First-principles data

We ran HSE06+D3 on ZrAsS in Immm, #71 and found that its net spin moment is 0.00 μB per atom.
We ran r2SCAN+rVV10 on silicon nitride imide in Cmc2$_1$, #36 and found that its net spin moment is 0.00 μB per atom.
We ran r2SCAN meta-GGA on SrLaZnRuO6 in Pc and found that its net spin moment is 0.00 μB per atom.
We ran r2SCAN meta-GGA on ordered Hf$_{0.25}$Ti$_{0.75}$ in P6/mmm, #191 and found that its net spin moment is 0.00 μB per atom.
When Mg6TiO8 in Fm-3m is calculated with r2SCAN+rVV10, the net spin moment is 0.00 μB per atom.
When stannite Cu2ZnGeS4 in I-42m is calculated with r2SCAN meta-GGA, the net spin moment is 0.00 μB per atom.
When Mn$_3$Li$_2$Si$_2$O$_8$ in P1, #1 is calculated with r2SCAN+U, the net spin moment is 0.00 μB per atom.
When Al$_3$NiY$_{10}$ in P6$_3$/mmc, #194 is calculated with r2SCAN meta-GGA (remark: the magnetic order is undecided), the net spin moment is 0.16 μB per atom.
When Ta$_2$AgLaO$_7$ in I-4m2, #119 is calculated with r2SCAN meta-GGA, the net spin moment is 0.00 μB per atom.
We ran optB86b-vdW on ThTb$_3$C$_2$ in R-3m, #166 (remark: 4f moments left out) and found that its net spin moment is 0.00 μB per atom.
We ran HSE06 hybrid DFT on Ag$_3$YP$_2$S$_8$ in C2/c, #15 and found that its net spin moment is 0.00 μB per atom.
When La3Al2O7 in I4/mmm is calculated with r2SCAN meta-GGA, the net spin moment is 0.00 μB per atom.
When germanium ditelluride in I-42d, #122 is calculated with r2SCAN+rVV10, the net spin moment is 0.00 μB per atom.
We ran r2SCAN+U on Ti$_4$FeMgO$_{10}$ in Amm2, #38 and found that its net spin moment is 0.00 μB per atom.
We ran r2SCAN meta-GGA on Ga$_2$Rb$_3$As$_2$ in Immm, #71 and found that its net spin moment is 0.00 μB per atom.
When Sc4V2O9 in P-3c1 is calculated with HSE06 hybrid DFT (remark: the magnetic order is undecided), the net spin moment is 0.00 μB per atom.
When Sb2AsSe2 in C2/m is calculated with r2SCAN meta-GGA, the net spin moment is 0.00 μB per atom.
We ran HSE06 hybrid DFT on marcasite ruthenium diphosphide and found that its net spin moment is 0.00 μB per atom.
We ran r2SCAN meta-GGA on Co$_2$Fe$_{15}$Nd$_2$ in R-3m, #166 (remark: 4f moments left out) and found that its net spin moment is 2.21 μB per atom.
When In$_2$Mn$_2$O$_7$ in Fd-3m, #227 is calculated with r2SCAN+U, the net spin moment is 0.55 μB per atom.
When NiCrAs$_2$ in Pnnm, #58 is calculated with r2SCAN meta-GGA, the net spin moment is 0.00 μB per atom.
We ran r2SCAN+rVV10 on barium hydrosulfide in P-3m1, #164 and found that its net spin moment is 0.00 μB per atom.
When Sn$_3$PdSr in I4mm, #107 is calculated with r2SCAN+rVV10, the net spin moment is 0.00 μB per atom.
We ran r2SCAN meta-GGA on LaRh3PtB in P6/mmm and found that its net spin moment is 0.00 μB per atom.
When Ruddlesden-Popper Fe$_2$Sr$_3$O$_6$ in I4/mmm, #139 is calculated with r2SCAN+U, the net spin moment is 0.00 μB per atom.
We ran r2SCAN meta-GGA on Pd$_4$Ca$_3$P$_4$ in Immm, #71 and found that its net spin moment is 0.00 μB per atom.
When palmierite-type Nb$_2$Ba$_3$O$_8$ is calculated with r2SCAN meta-GGA, the net spin moment is 0.00 μB per atom.
We ran r2SCAN meta-GGA on RuBaO$_4$ in P2$_1$/c, #14 and found that its net spin moment is 0.00 μB per atom.
When Rh$_3$Zr$_2$Hf in Immm, #71 is calculated with r2SCAN meta-GGA, the net spin moment is 0.00 μB per atom.
We ran r2SCAN+rVV10 on Cu2ZnSnTe2Se2 in C2 and found that its net spin moment is 0.00 μB per atom.
We ran r2SCAN+rVV10 on thallium tantalum selenide in I-43m, #217 and found that its net spin moment is 0.00 μB per atom.
We ran r2SCAN+rVV10 on Ba$_2$S$_3$ in I4$_1$md, #109 and found that its net spin moment is 0.00 μB per atom.